r²SCAN+SOC + Boltzmann transport with a constant relaxation time run on BaZnSn in P63/mmc, r2SCAN structure (remark: the same calculation in r2SCAN missed its lab check on Hall coefficients for a constant mean free path; the mean Hall coefficient's sign depends on the scattering that is assumed; so anisotropic that a polycrystal's value can lie far from the mean) finished: ordinary R_H at 295 K (H ∥ a, low-field limit, negative if electron-like) = 23.4 ×10⁻¹⁰ m³/C, weak-field ordinary Hall constant at 295 K for a c-axis field (positive if hole-like) = 121 ×10⁻¹⁰ m³/C, low-field ordinary Hall constant at 295 K, averaged over field directions (positive if hole-like) = 55.9 ×10⁻¹⁰ m³/C
HSE06 + Boltzmann transport with a constant relaxation time run on TaCoSi in Pnma, no. 62, r2SCAN-relaxed structure, b < a < c (remark: the same calculation in r2SCAN missed its lab check on Hall coefficients for a constant mean free path; the mean Hall coefficient's sign depends on the scattering that is assumed) finished: ordinary R_H at 295 K (H ∥ a, low-field limit, negative if electron-like) = -30.3 ×10⁻¹⁰ m³/C, ordinary R_H at 295 K (H ∥ b, low-field limit, negative if electron-like) = 1.34 ×10⁻¹⁰ m³/C, weak-field ordinary Hall constant at 295 K for a c-axis field (positive if hole-like) = -12.9 ×10⁻¹⁰ m³/C, low-field ordinary Hall constant at 295 K, averaged over field directions (positive if hole-like) = -13.9 ×10⁻¹⁰ m³/C
r²SCAN + Boltzmann transport with a constant relaxation time run on La2InSi2 in Pbam, r2SCAN structure, axes c < a < b (remark: this method missed its lab check on Hall coefficients for a constant mean free path; a component's sign depends on the scattering that is assumed; so anisotropic that a polycrystal's value can lie far from the mean) finished: ordinary R_H at 295 K (H ∥ a, low-field limit, negative if electron-like) = -2.26 ×10⁻¹⁰ m³/C, ordinary R_H at 295 K (H ∥ b, low-field limit, negative if electron-like) = 3.72 ×10⁻¹⁰ m³/C, weak-field ordinary Hall constant at 295 K for a c-axis field (positive if hole-like) = 28.6 ×10⁻¹⁰ m³/C, low-field ordinary Hall constant at 295 K, averaged over field directions (positive if hole-like) = 10.0 ×10⁻¹⁰ m³/C
PBEsol + Boltzmann transport with a constant relaxation time run on NbNiGe in Pnma, no. 62, r2SCAN-relaxed structure, b < a < c (remark: the same calculation in r2SCAN missed its lab check on Hall coefficients for a constant mean free path; so anisotropic that a polycrystal's value can lie far from the mean) finished: ordinary R_H at 295 K (H ∥ a, low-field limit, negative if electron-like) = -0.634 ×10⁻¹⁰ m³/C, ordinary R_H at 295 K (H ∥ b, low-field limit, negative if electron-like) = 0.753 ×10⁻¹⁰ m³/C, weak-field ordinary Hall constant at 295 K for a c-axis field (positive if hole-like) = -4.09 ×10⁻¹⁰ m³/C, low-field ordinary Hall constant at 295 K, averaged over field directions (positive if hole-like) = -1.32 ×10⁻¹⁰ m³/C
PBEsol + Boltzmann transport with a constant mean free path run on LaRh6Ge4 in P-6m2, no. 187, cell and coordinates from the r²SCAN meta-GGA (remark: the same calculation in r2SCAN missed its lab check) finished: ordinary R_H at 295 K (H ∥ a, low-field limit, negative if electron-like) = 3.95 ×10⁻¹⁰ m³/C, weak-field ordinary Hall constant at 295 K for a c-axis field (positive if hole-like) = -9.78 ×10⁻¹⁰ m³/C, low-field ordinary Hall constant at 295 K, averaged over field directions (positive if hole-like) = -0.630 ×10⁻¹⁰ m³/C
HSE06 + Boltzmann transport with a constant relaxation time run on Rh4Pb5 in Fmmm, no. 69, structure optimized with r2SCAN, axes chosen so that c > b > a (remark: the same calculation in r2SCAN missed its lab check on Hall coefficients for a constant mean free path; a component's sign depends on the scattering that is assumed) finished: ordinary R_H at 295 K (H ∥ a, low-field limit, negative if electron-like) = 1.96 ×10⁻¹⁰ m³/C, ordinary R_H at 295 K (H ∥ b, low-field limit, negative if electron-like) = 1.38 ×10⁻¹⁰ m³/C, weak-field ordinary Hall constant at 295 K for a c-axis field (positive if hole-like) = 2.30 ×10⁻¹⁰ m³/C, low-field ordinary Hall constant at 295 K, averaged over field directions (positive if hole-like) = 1.88 ×10⁻¹⁰ m³/C
r²SCAN + Boltzmann transport with a constant relaxation time run on HfGa in Pbcm, no. 57, r2SCAN-optimized geometry, lattice parameters a > b > c (remark: this method missed its lab check on Hall coefficients for a constant mean free path; so anisotropic that a polycrystal's value can lie far from the mean) finished: ordinary R_H at 295 K (H ∥ a, low-field limit, negative if electron-like) = -5.98 ×10⁻¹⁰ m³/C, ordinary R_H at 295 K (H ∥ b, low-field limit, negative if electron-like) = 2.75 ×10⁻¹⁰ m³/C, weak-field ordinary Hall constant at 295 K for a c-axis field (positive if hole-like) = -3.98 ×10⁻¹⁰ m³/C, low-field ordinary Hall constant at 295 K, averaged over field directions (positive if hole-like) = -2.40 ×10⁻¹⁰ m³/C
r²SCAN + Boltzmann transport with a constant relaxation time run on YNi12B6 in R-3m, r2SCAN structure (remark: this method missed its lab check on Hall coefficients for a constant mean free path) finished: ordinary R_H at 295 K (H ∥ a, low-field limit, negative if electron-like) = -0.846 ×10⁻¹⁰ m³/C, weak-field ordinary Hall constant at 295 K for a c-axis field (positive if hole-like) = 1.47 ×10⁻¹⁰ m³/C, low-field ordinary Hall constant at 295 K, averaged over field directions (positive if hole-like) = -0.076 ×10⁻¹⁰ m³/C
LAK + Boltzmann transport with a constant mean free path run on TlMo3Te3 in P63/m, no. 176, cell and coordinates from the r²SCAN meta-GGA (remark: the same calculation in r2SCAN missed its lab check; without dispersion, so weakly bound layers or chains may lie too far apart; its Fermi surface is small, so slight doping could change this greatly; a component's sign depends on the scattering that is assumed; so anisotropic that a polycrystal's value can lie far from the mean; numerically unsure, as it hardly conducts in one direction) finished: ordinary R_H at 295 K (H ∥ a, low-field limit, negative if electron-like) = 1.92 ×10⁻¹⁰ m³/C, weak-field ordinary Hall constant at 295 K for a c-axis field (positive if hole-like) = -1580 ×10⁻¹⁰ m³/C, low-field ordinary Hall constant at 295 K, averaged over field directions (positive if hole-like) = -526 ×10⁻¹⁰ m³/C
r²SCAN + Boltzmann transport with a constant mean free path run on CsCl-type LiPd, cell and coordinates from the r²SCAN meta-GGA (remark: this method missed its lab check) finished: ordinary Hall coefficient for ω_cτ ≪ 1 at 295 K (R_H < 0 for electrons) = -0.895 ×10⁻¹⁰ m³/C
HSE06 + Boltzmann transport with a constant relaxation time run on NiHg4 in Im-3m, no. 229, cell and coordinates from the r²SCAN meta-GGA (remark: the same calculation in r2SCAN missed its lab check on Hall coefficients for a constant mean free path) finished: ordinary Hall coefficient for ω_cτ ≪ 1 at 295 K (R_H < 0 for electrons) = -0.032 ×10⁻¹⁰ m³/C
HSE06 + Boltzmann transport with a constant relaxation time run on NiPdAs in P-62m, no. 189, cell and coordinates from the r²SCAN meta-GGA (remark: the same calculation in r2SCAN missed its lab check on Hall coefficients for a constant mean free path) finished: ordinary R_H at 295 K (H ∥ a, low-field limit, negative if electron-like) = 2.22 ×10⁻¹⁰ m³/C, weak-field ordinary Hall constant at 295 K for a c-axis field (positive if hole-like) = -3.25 ×10⁻¹⁰ m³/C, low-field ordinary Hall constant at 295 K, averaged over field directions (positive if hole-like) = 0.393 ×10⁻¹⁰ m³/C
LAK + Boltzmann transport with a constant mean free path run on thiospinel CuIr2S4 in Fd-3m, no. 227, cell and coordinates from the r²SCAN meta-GGA (remark: the same calculation in r2SCAN missed its lab check; the mean Hall coefficient's sign depends on the scattering that is assumed) finished: ordinary Hall coefficient for ω_cτ ≪ 1 at 295 K (R_H < 0 for electrons) = 3.28 ×10⁻¹⁰ m³/C
PBEsol + Boltzmann transport with a constant relaxation time run on KIn4 in I4/mmm, no. 139, cell and coordinates from the r²SCAN meta-GGA (remark: the same calculation in r2SCAN missed its lab check on Hall coefficients for a constant mean free path; the mean Hall coefficient's sign depends on the scattering that is assumed; so anisotropic that a polycrystal's value can lie far from the mean) finished: ordinary R_H at 295 K (H ∥ a, low-field limit, negative if electron-like) = -0.814 ×10⁻¹⁰ m³/C, weak-field ordinary Hall constant at 295 K for a c-axis field (positive if hole-like) = 1.11 ×10⁻¹⁰ m³/C, low-field ordinary Hall constant at 295 K, averaged over field directions (positive if hole-like) = -0.173 ×10⁻¹⁰ m³/C
PBEsol + Boltzmann transport with a constant mean free path run on LuAuGe in P63mc, no. 186, cell and coordinates from the r²SCAN meta-GGA (remark: the same calculation in r2SCAN missed its lab check; the mean Hall coefficient's sign depends on the scattering that is assumed) finished: ordinary R_H at 295 K (H ∥ a, low-field limit, negative if electron-like) = -65.4 ×10⁻¹⁰ m³/C, weak-field ordinary Hall constant at 295 K for a c-axis field (positive if hole-like) = -15.3 ×10⁻¹⁰ m³/C, low-field ordinary Hall constant at 295 K, averaged over field directions (positive if hole-like) = -48.7 ×10⁻¹⁰ m³/C
PBEsol + Boltzmann transport with a constant mean free path run on LuNi2Si2 in I4/mmm, no. 139, cell and coordinates from the r²SCAN meta-GGA (remark: the same calculation in r2SCAN missed its lab check) finished: ordinary R_H at 295 K (H ∥ a, low-field limit, negative if electron-like) = 0.550 ×10⁻¹⁰ m³/C, weak-field ordinary Hall constant at 295 K for a c-axis field (positive if hole-like) = -0.615 ×10⁻¹⁰ m³/C, low-field ordinary Hall constant at 295 K, averaged over field directions (positive if hole-like) = 0.162 ×10⁻¹⁰ m³/C
PBEsol + Boltzmann transport with a constant relaxation time run on ZrBeSi in P63/mmc, no. 194, cell and coordinates from the r²SCAN meta-GGA (remark: the same calculation in r2SCAN missed its lab check on Hall coefficients for a constant mean free path) finished: ordinary R_H at 295 K (H ∥ a, low-field limit, negative if electron-like) = -18.1 ×10⁻¹⁰ m³/C, weak-field ordinary Hall constant at 295 K for a c-axis field (positive if hole-like) = -40.5 ×10⁻¹⁰ m³/C, low-field ordinary Hall constant at 295 K, averaged over field directions (positive if hole-like) = -25.6 ×10⁻¹⁰ m³/C
r²SCAN + Boltzmann transport with a constant mean free path run on ZrPtSi in Pnma, no. 62, r2SCAN-relaxed structure, b < a < c (remark: this method missed its lab check; the mean Hall coefficient's sign depends on the scattering that is assumed; the bands' parts of the mean Hall coefficient nearly cancel, so unequal scattering could change even its sign) finished: ordinary R_H at 295 K (H ∥ a, low-field limit, negative if electron-like) = -154 ×10⁻¹⁰ m³/C, ordinary R_H at 295 K (H ∥ b, low-field limit, negative if electron-like) = 68.2 ×10⁻¹⁰ m³/C, weak-field ordinary Hall constant at 295 K for a c-axis field (positive if hole-like) = 86.1 ×10⁻¹⁰ m³/C, low-field ordinary Hall constant at 295 K, averaged over field directions (positive if hole-like) = 0.071 ×10⁻¹⁰ m³/C
HSE06 + Boltzmann transport with a constant relaxation time run on AuPb3 in I-42m, r2SCAN structure (remark: the same calculation in r2SCAN missed its lab check on Hall coefficients for a constant mean free path; a component's sign depends on the scattering that is assumed) finished: ordinary R_H at 295 K (H ∥ a, low-field limit, negative if electron-like) = 2.35 ×10⁻¹⁰ m³/C, weak-field ordinary Hall constant at 295 K for a c-axis field (positive if hole-like) = 2.12 ×10⁻¹⁰ m³/C, low-field ordinary Hall constant at 295 K, averaged over field directions (positive if hole-like) = 2.28 ×10⁻¹⁰ m³/C
PBEsol + Boltzmann transport with a constant mean free path run on W2N (ditungsten nitride) in I41/amd, no. 141, cell and coordinates from the r²SCAN meta-GGA (remark: the same calculation in r2SCAN missed its lab check; the lattice has imaginary phonons at 295 K in one or more functionals) finished: ordinary R_H at 295 K (H ∥ a, low-field limit, negative if electron-like) = -2.25 ×10⁻¹⁰ m³/C, weak-field ordinary Hall constant at 295 K for a c-axis field (positive if hole-like) = -1.42 ×10⁻¹⁰ m³/C, low-field ordinary Hall constant at 295 K, averaged over field directions (positive if hole-like) = -1.97 ×10⁻¹⁰ m³/C
LAK + Boltzmann transport with a constant relaxation time run on CaAu2 in Imma, no. 74, structure optimized with r2SCAN, axes chosen so that c > b > a (remark: the same calculation in r2SCAN missed its lab check on Hall coefficients for a constant mean free path) finished: ordinary R_H at 295 K (H ∥ a, low-field limit, negative if electron-like) = -3.72 ×10⁻¹⁰ m³/C, ordinary R_H at 295 K (H ∥ b, low-field limit, negative if electron-like) = -0.905 ×10⁻¹⁰ m³/C, weak-field ordinary Hall constant at 295 K for a c-axis field (positive if hole-like) = -2.36 ×10⁻¹⁰ m³/C, low-field ordinary Hall constant at 295 K, averaged over field directions (positive if hole-like) = -2.33 ×10⁻¹⁰ m³/C
HSE06 + Boltzmann transport with a constant mean free path run on LaNi2Al3 in Cmcm, no. 63, r2SCAN-optimized geometry, lattice parameters a > b > c (remark: the same calculation in r2SCAN missed its lab check; the mean Hall coefficient's sign depends on the scattering that is assumed) finished: ordinary R_H at 295 K (H ∥ a, low-field limit, negative if electron-like) = 3.25 ×10⁻¹⁰ m³/C, ordinary R_H at 295 K (H ∥ b, low-field limit, negative if electron-like) = 1.72 ×10⁻¹⁰ m³/C, weak-field ordinary Hall constant at 295 K for a c-axis field (positive if hole-like) = -7.45 ×10⁻¹⁰ m³/C, low-field ordinary Hall constant at 295 K, averaged over field directions (positive if hole-like) = -0.825 ×10⁻¹⁰ m³/C
r²SCAN + Boltzmann transport with a constant relaxation time run on Pd5CdAs in P4/mmm, no. 123, cell and coordinates from the r²SCAN meta-GGA (remark: this method missed its lab check on Hall coefficients for a constant mean free path; a component's sign depends on the scattering that is assumed) finished: ordinary R_H at 295 K (H ∥ a, low-field limit, negative if electron-like) = 1.44 ×10⁻¹⁰ m³/C, weak-field ordinary Hall constant at 295 K for a c-axis field (positive if hole-like) = -1.31 ×10⁻¹⁰ m³/C, low-field ordinary Hall constant at 295 K, averaged over field directions (positive if hole-like) = 0.522 ×10⁻¹⁰ m³/C
r²SCAN+SOC + Boltzmann transport with a constant relaxation time run on Li2LaTa2O7 in I4/mmm, no. 139, cell and coordinates from the r²SCAN meta-GGA (remark: the same calculation in r2SCAN missed its lab check on Hall coefficients for a constant mean free path; the mean Hall coefficient's sign depends on the scattering that is assumed; so anisotropic that a polycrystal's value can lie far from the mean; numerically unsure, as it hardly conducts in one direction) finished: ordinary R_H at 295 K (H ∥ a, low-field limit, negative if electron-like) = 12.7 ×10⁻¹⁰ m³/C, weak-field ordinary Hall constant at 295 K for a c-axis field (positive if hole-like) = -9.03 ×10⁻¹⁰ m³/C, low-field ordinary Hall constant at 295 K, averaged over field directions (positive if hole-like) = 5.47 ×10⁻¹⁰ m³/C